Calculated properties

crystal	symmetry	system	theory	remark	result
O₂ interstitial in amorphous In-Zn oxide with a cation ratio of In:Zn = 1:3	-	charge -1, as a superoxide ion, with O bonded to Zn at 2.13 Å, and O bonded to Zn at 2.19 Å, Zn at 2.43 Å	r²SCAN	a learned potential made the glass; in a larger cell the conduction band may take its electrons	O–O bond length 1.332 Å; highest harmonic wavenumber of the defect with the host atoms frozen 1136 cm-1; mean Bader charge on those oxygen atoms -0.42 e
adsorbed-state conversion of Ti(NH)Cl₂ into Ti(HCl)NCl on (100)-oriented TiN with nitrogen/titanium surface termination	-	-	harmonic transition-state theory on rev-vdW-DF2	this method missed its lab check on barriers	base-10 logarithm of the forward reaction rate constant in s⁻¹ at 200 °C -17.7; base-10 logarithm of the forward reaction rate constant in s⁻¹ at 300 °C -12.2; base-10 logarithm of the forward reaction rate constant in s⁻¹ at 400 °C -8.4; log10 k_b(300 °C) in s⁻¹, backward reaction 11.5
aqueous conversion of [Ti(C2H4NO2)(OH)3(H2O)] (distorted octahedral, singlet, ligand bound by 1 amine N and 1 carboxyl O) to [Ti(C2H4NO2)(OH)3] (trigonal bipyramidal, singlet, ligand bound by 1 amine N and 1 carboxyl O)	-	balanced by liquid water; ligand, in any protonation state: glycinate	ωB97M-V/SMD//B3LYP-D4 with no outer waters	not checked against measurements	change in standard Gibbs free energy at 25 °C 10.5 kJ mol⁻¹
the reaction CHCCH* → CHC* + CH* on Cu(111)	-	-	rev-vdW-DF2	not checked against measurements	reaction energy with each species adsorbed separately 1.09 eV
amorphous InGaZnO₄ quenched at 3 K/ps	-	In atom (bonded to 6 O; 3.86 Å from the defect) at interstitial H (charge -1; as a hydroxyl; nearest metals Ga at 2.4 Å, In at 2.5 Å, Zn at 2.6 Å, In at 2.6 Å and Ga at 3.5 Å)	r²SCAN	not checked against measurements; a learned potential made the glass; metals trap two of the electrons, and in HSE06 such forms are almost never as stable as charge +1; includes a lasting rearrangement of the glass; without the cell's charged background, about 0.2 eV higher per unit of positive charge; with the core hole its sign may differ	initial-state ΔBE(In 1s) vs. the In mean in the defect-free film 0.21 eV; In 1s binding energy shift in the initial-state approximation, relative to the same atom without the defect 0.11 eV
gaseous ScOF	-	name: fluorooxoscandium	B2GP-PLYP-D3(BJ)//ωB97X-D3(BJ)	not checked against measurements	vertical IP 10.23 eV; IP_ad 9.50 eV; EA (vertical) 1.14 eV; adiabatic electron affinity EA_ad 1.25 eV; vertical detachment energy of the anion 1.26 eV
non-crystalline In–Ga–Zn oxide with [In]:[Ga]:[Zn] = 3:1:1	-	In atom (neighbours O at 2.02, 2.11, 2.19 and 2.19 Å; H at 1.91 Å; nearest metal In at 3.04 Å; 1.91 Å from the defect) at interstitial H (charge -1; as H on metal; nearest metals In at 1.9 Å, In at 1.9 Å, Ga at 2.7 Å, Zn at 3.0 Å and Zn at 3.0 Å)	r²SCAN ΔSCF	not checked against measurements; a learned potential made the glass; usually not the lowest form at this charge; includes a lasting rearrangement of the glass; without the cell's charged background, about 0.2 eV higher per unit of positive charge	XPS chemical shift ΔE_b of the In 3d level relative to its mean in the defect-free film 0.06 eV
gaseous C2F5CH2OH	-	name: 2,2,3,3,3-pentafluoro-1-propanol	ωB97M-V//ωB97X-D3(BJ)	-	vertical IP 11.54 eV; IP_ad 10.82 eV
a regular Zn-O bond near the interface of amorphous HfO2 on amorphous InGaZn4O7	-	0.2 Å into the amorphous HfO2 from interface 1, total charge 0, reaction: among the atoms of Zn-O + HF, a step that breaks Zn-O, Zn-O, Hf-O, Hf-F, Hf-O, Hf-O, Hf-F, Hf-O and O-H and forms Ga-O, Hf-O, Hf-O, Hf-O, Hf-F, Hf-F and O-H	HISS	one path at one site in one model; not checked against measurements	total-energy change from initial to final state 0.26 eV
TiSi₂ (titanium disilicide)	Cmcm, #63	Ti_Si, Wyckoff 4c site of Si, shortest interatomic distance 2.51 Å (to Si)	RPBE + defect scattering theory	not checked against measurements	orientationally averaged specific residual resistivity (dilute limit) 73.3 μΩ cm per at.%
Cu on In's site with added H near the interface of amorphous Al2O3 on bixbyite In2O3(001)	-	3.7 Å into the bixbyite In2O3 from interface 1	TASK	one site in one model; one charge is only metastable; the same calculation in HSE06 missed its lab check	ε(0/-1) relative to the valence band maximum of bixbyite In₂O₃ 2.90 eV
WC (tungsten carbide)	P6̄m2, #187	freestanding (0001) thin film (t = 1.28 nm), 9 atomic planes, both outermost planes W, [11̄00] transport at 300 K	PBEsol + non-self-consistent spin-orbit coupling on rescaled r²SCAN geometries	not checked against measurements	Sharvin conductance per unit width with E_F shifted by -0.2 eV 7.65 G₀/nm; Sharvin conductance per unit width with E_F shifted by -0.1 eV 7.41 G₀/nm; Sharvin conductance per unit width with E_F shifted by +0.1 eV 7.37 G₀/nm; Sharvin conductance per unit width with E_F shifted by +0.2 eV 7.13 G₀/nm
WOI* → WI* + O* on the Si-terminated tetragonal WSi₂(112) surface	-	-	rev-vdW-DF2	this method missed its lab check; the saddle has no imaginary mode on a rigid slab; the barrier may be too low, as DFT didn't follow the whole path	activation energy (E_a) relative to the adsorbed reactant state 1.15 eV
non-crystalline In–Ga–Zn oxide with [In]:[Ga]:[Zn] = 4:2:3	-	In atom (bonded to 5 O; to 6 O without the defect; 2.47 Å from the defect) at an O vacancy (charge +2; the missing O was bonded to 2 In, 1 Ga and 1 Zn; nearest metals Ga at 2.0 Å, In at 2.1 Å, In at 2.5 Å, Zn at 2.6 Å and Zn at 3.2 Å)	r²SCAN	such values missed their lab check, which had only other elements; a learned potential made the glass	¹¹⁵In nuclear quadrupole coupling constant (C_Q) -134 MHz; electric field gradient asymmetry parameter 0.47
B-Ta2O5	C2/c	C on Ta's site	HSE	this charge state isn't settled	C–O nearest-neighbour bond length for charge +3 1.27 Å; C displacement from the ideal lattice site, charge state +3 1.41 Å; C–O nearest-neighbour bond length for charge +2 1.27 Å; C displacement from the ideal lattice site, charge state +2 1.41 Å; C–O nearest-neighbour bond length for charge -1 1.25 Å; C displacement from the ideal lattice site, charge state -1 1.14 Å
the gas-phase dissociative ionization e⁻ + RuCl2(CO)3 → RuCl(CO)3⁺ + Cl + 2 e⁻	-	-	r²SCAN-D4//ωB97X-D3(BJ)	not checked against measurements	thermochemical threshold E_th(0 K) 11.13 eV